DFT results

When a surface Ni atom (bonded to 4 Si, and to C and In of the adsorbate; 0.4 Å above the adsorbate-free surface's top heavy atom) beside intact adsorbed InMe3 on bare NiSi(010), in the setting Pnma, whose b is the shortest axis (coverage 0.89 per nm²) is calculated with r2SCAN+rVV10 (remark: the thin slab distorts; the surface is metastable, as it has a lower form; partly dissociated, with a bond stretched by over 18%; at best metastable, as a reacted form is lower), the smallest bond length d(Ni–Si) is 2.24 Å, the distance from Ni to its farthest bonded Si neighbor is 2.40 Å, the bond length between surface Ni and adsorbate C is 2.04 Å and the bond length between surface Ni and adsorbate In is 2.72 Å.